Within r²SCAN+rVV10, an unsupported 6-cation-layer HfO2 (001) slab cleaved from the antipolar Pbca phase (indices for (a, b, c) = (10.0, 5.2, 5.0) Å, 2 H2O(ads) per 52 Å² on each side) (remark: not checked against measurements; sensitive to the arrangement of H) is found to have an average metal–oxygen bond distance for O bonded to 3 cations on the side with the higher vacuum level of 2.08 angstrom, a mean net atomic charge from Bader analysis for oxygen bonded to 3 cations at the surface with the higher vacuum energy level of -1.28 e, an average metal–oxygen bond distance for O bonded to 4 cations on the side with the higher vacuum level of 2.20 angstrom, a mean net atomic charge from Bader analysis for oxygen bonded to 4 cations at the surface with the higher vacuum energy level of -1.35 e, an average cation–OH bond length for OH coordinated to 1 cation on the higher-vacuum-level face of 1.96 angstrom and a mean net charge per OH from Bader analysis (bound to 1 cation, higher-vacuum-level face) of -0.65 e.
the gas-phase reaction Hf(NHMe)4 → Hf(NHMe)3 + NHMe was studied in a collision-limit estimate on CCSD(T)//PBE0-D3(BJ) (remark: not checked against measurements), where its upper-bound log10 k(p→∞) at 200 °C, with k in s⁻¹ equals -26.1, its upper-bound log10 k(p→∞) at 300 °C, with k in s⁻¹ equals -18.3 and its upper-bound log10 k(p→∞) at 400 °C, with k in s⁻¹ equals -12.7.
Within ωB97M-V//r²SCAN+rVV10 with a CCSD(T) cluster correction, the reaction NH2* → NH* + H* (decomposition of an adsorbed fragment; the group's H moves to a surface Si atom that is two bonds from its site) at two neighbouring top atoms (Si-NH2 and bare Si) on 4H-SiC(0001) that is otherwise covered with H (0.98 nm² surface cell) (remark: not checked against measurements) is found to have an energy of reaction of 1.05 eV.
a free pair of neutral chlorine and nickel atoms (classical trajectories on the repulsive branch of the lowest potential curve found, at the stated c.m. energy) was studied in scalar-relativistic PBE0 (remark: not checked against measurements), where its σ_m at 100 eV equals 2.91 Å², its σ_m at 300 eV equals 1.77 Å², its σ_m at 1000 eV equals 0.946 Å² and its σ_m at 3000 eV equals 0.449 Å².
The densely packed step exposing a triangular microfacet (step B) on the (111) facet of CoSi2 (fluorite structure, unreconstructed, terraces terminated by a complete Si-Co-Si trilayer, single-layer step, from vicinal (110) with terrace width 4.3 Å, third most stable edge termination in PBEsol at mid-range chemical potentials, lowest-coordinated atom 4-fold Co, Si deficit of 1 per period relative to bulk plus terraces, for the 8-fold coordinated Si atom (2.76 Å cutoff)) was studied in DFT-PBEsol, where its outward relaxation perpendicular to the vicinal surface relative to the bulk-terminated position equals -0.12 angstrom and its average bond length change relative to bulk equals -1.8 %.
Within HSE06 ΔSCF on r²SCAN geometries, an O atom (neighbours Ga at 1.93 Å (which has 5 O), In at 2.09 Å (5 O), In at 2.11 Å (6 O), In at 2.16 Å (6 O); 3.86 Å from the defect) at interstitial H (charge -1; as H on metal; nearest metals In at 1.9 Å, Zn at 1.9 Å, In at 2.3 Å, Ga at 3.1 Å and In at 3.3 Å) in low-density non-crystalline InGaZnO4 (mass density 4.75 g/cm³) (remark: not checked against measurements; a learned potential made the glass; usually not the lowest form at this charge; includes a lasting rearrangement of the glass; without the cell's charged background, about 0.2 eV higher per unit of positive charge) is found to have an O 1s chemical shift in binding energy, referenced to the average of all O sites in the defect-free film of -0.68 eV.
an isolated slab with 6 metal-atom layers built from bulk P42/nmc Hf0.5Zr0.5O2 in the (110) orientation (2 NH-for-O substitution(s) per 26 Å² surface cell on each side, layer-by-layer Hf/Zr ordering, indices of the 3.6 × 3.6 × 5.2 Å bulk cell) was studied in r²SCAN+rVV10 (remark: not checked against measurements; it may have no barrier to the lower form; sensitive to the arrangement of H; only metastable; the k-mesh can miss a band edge), where its energy from the valence band maximum to the vacuum level (average of both surfaces) equals 5.47 eV, its electron affinity referenced to the mean vacuum level of the two surfaces equals 2.18 eV and its calculated energy band gap (counting any surface states) equals 3.29 eV.
a single F-for-O substitution in an amorphous oxide with cation composition In:Ga:Zn = 2:1:3 (O site with Ga–O = 1.78 Å and Zn–O = 1.88, 1.97 Å before defect formation, E_F = E_CBM, chemical potentials from ½F2 and ½O2) was studied in HISS (remark: a learned potential made the glass; not checked against measurements; one site in one model), where its defect formation energy E^f[X^q] for q = +1 equals -0.65 eV and its defect formation energy E^f[X^q] for q = -1 equals 0.15 eV.
CH-covered Al-terminated θ-CuAl2(001) (surface cell area 1.46 nm²) was studied in r²SCAN+rVV10//rev-vdW-DF2 (remark: not checked against measurements), where its mean formation energy per adsorbate at 0.7 per nm², against CH4(g) and H2(g) equals 0.80 eV.
Within HSE06 on r²SCAN geometries, an O atom (bonded to 3 In and 1 Zn; 3.72 Å from the defect) at interstitial H (charge +1; as a hydroxyl; nearest metals Ga at 2.4 Å, In at 2.6 Å, In at 2.9 Å, In at 3.1 Å and In at 3.3 Å) in In-Ga-Zn oxide (amorphous, 10:1:1 metal atomic ratio) (remark: such values missed their lab check; a learned potential made the glass; includes a lasting rearrangement of the glass) is found to have a C_Q(¹⁷O) of 1.72 MHz.
the unimolecular decomposition of RuCl2(OH)(g) to RuCl(OH)(g) and Cl(g) was studied in ωB97M-V//ωB97X-D3(BJ) (remark: not checked against measurements; a ground state's spin is unsure), where its bond cleavage energy at 0 K equals 2.58 eV.
Within ωB97M-V//r²SCAN+rVV10, imidazole adsorbed on amorphous SiO2 with 4.1 Si-CH3 per nm² (intact molecule, surface coverage 0.69 nm^-2) (remark: not checked against measurements; one small patch, and a learned potential made the glass) is found to have an adsorption energy, defined as E(adsorbate/surface) − E(surface) − E(free adsorbate) of -0.79 eV.
Within DFT-r2SCAN, an O atom (bonded to 1 In, 1 Ga and 2 Zn; 3.74 Å from the defect) at interstitial H (charge -1; as a hydroxyl; nearest metals Zn at 2.6 Å, In at 2.6 Å, In at 2.7 Å, Ga at 2.8 Å and Ga at 3.1 Å) in In-Ga-Zn oxide (amorphous, 4:2:3 metal atomic ratio) (remark: not checked against measurements; a learned potential made the glass; it may ionize in a larger cell; metals trap two of the electrons, and in HSE06 such forms are almost never as stable as charge +1; without the cell's charged background, about 0.2 eV higher per unit of positive charge; with the core hole its sign may differ) is found to have an O 1s binding energy shift in the initial-state approximation, relative to the O mean in the pristine film of 0.20 eV and an initial-state chemical shift of the O 1s XPS binding energy from the same atom's defect-free value of 0.04 eV.
The etch step (*Si)SiHCl2 → *SiH + SiCl2(g) (SiCl2 leaving) on Si(111) with a single hydrogen atom chemisorbed on each first-layer silicon atom (1.15 nm² surface cell) was studied in r²SCAN+rVV10 (remark: this method missed its lab check on desorption), where its energy change on reaction to the separated products equals 1.99 eV and its E_des of the gaseous product equals 0.35 eV.
Within r²SCAN+rVV10, wurtzite Al0.67Sc0.33N with 16.7% Y on the cation sublattice ((0001) growth plane, +3% biaxial strain, one quasi-random Al24Sc16Y8N48 simulation cell, free of domain walls) (remark: not checked against measurements) is found to have an elastic stiffness coefficient c11 (Voigt notation) of 237 GPa, an elastic stiffness coefficient c12 (Voigt notation) of 136 GPa, an elastic stiffness coefficient c13 (Voigt notation) of 122 GPa, an elastic stiffness coefficient c33 (Voigt notation) of 135 GPa and an elastic stiffness coefficient c44 (Voigt notation) of 117 GPa.
Within scalar-relativistic Hartree-Fock, a free pair of neutral manganese and lanthanum atoms (lowest state found, referenced to the free atoms) (remark: not checked against measurements) is found to have an interatomic potential at 1.3 Å of 43.01 eV, an interatomic potential at 1.4 Å of 29.69 eV, an interatomic potential at 1.5 Å of 21.31 eV, an interatomic potential at 1.6 Å of 15.44 eV, an interatomic potential at 1.8 Å of 8.780 eV and an interatomic potential at 2 Å of 5.144 eV.
the H⁻ + SiH2(OH)⁺ ion-pair channel of gas-phase SiH3(OH) under electron impact was studied in PBE0-D3(BJ)//ωB97X-D3(BJ) (remark: not checked against measurements), where its thermochemical threshold E_th(0 K) equals 10.55 eV.
O at the Al/TiN coincidence phase boundary with (111) planes facing each other and Ti-terminated TiN (solute at the most stable interstitial site, one per 0.90 nm², 13:12 coincidence cell, 16.1° rotation, TiN strained by -1.7% and -1.7%) was studied in DFT-r2SCAN (remark: not checked against measurements; an idealized interface, with no sites tried inside the TiN), where its ΔE_seg from a bulk Al interstitial site (negative = attractive) equals -0.26 eV.
Within DD-PBE0 on HSE06 geometries, a Pt_Si center in β-Si3N4 [P6_3/m] (net charge +1, electron spin 1/2, roughly Cs local symmetry) is found to have a total nitrogen spin population of 0.57 electrons, a total platinum spin population of 0.39 electrons and a total silicon spin population of 0.04 electrons.
Within DFT-HSE06, a near-interface Si dangling bond with three O back-bonds at SiO2/Si-strained Si0.75Ge0.25(110) (4.3 Å into the amorphous SiO2 from interface 2, total charge 0, reaction: Si• + H2 → Si-H + H) (remark: one path at one site in one model; the reactants have a lower arrangement; the products have a lower arrangement; this method missed its lab check) is found to have a ΔE_rxn of 0.15 eV.
the reaction CH2CHCHCH2O* → CH2CHCHCHO* + H* on Rh(111) was studied in r²SCAN+rVV10//rev-vdW-DF2 (remark: the same calculation in rev-vdW-DF2 missed its lab check; the slab's lower magnetic state isn't used), where its intrinsic activation energy of the surface step, from the adsorbed reactant equals 0.23 eV.
Within transition-state theory on r²SCAN+rVV10, CF3COOH adsorbed on clean Cu(111) surface (lateral cell area 0.88 nm², under 10 Pa of gas) is found to have a log10(equilibrium coverage) of the molecularly adsorbed species at 250 °C, as a fraction of sites and with reactions neglected of -7.5.
gaseous [Zn(vinyl)2]2 was studied in PBE0-D3(BJ), where its molecular dipole equals 0.92 D, its E_HOMO equals -7.31 eV, its calculated HOMO/LUMO gap, ΔE_H-L equals 5.57 eV, its zero-point correction equals 440.1 kJ/mol, its standard-state entropy at 298 K equals 521 J/(mol K) and its calculated harmonic wavenumber of the strongest IR absorption band equals 1002 cm-1.
the gas-phase dissociative ionization e⁻ + HfCpCl2 → HfCl2 + Cp⁺ + 2 e⁻ was studied in CCSD(T)//ωB97X-D3(BJ) (remark: not checked against measurements; spin-contaminated), where its thermochemical threshold E_th(0 K) equals 13.02 eV.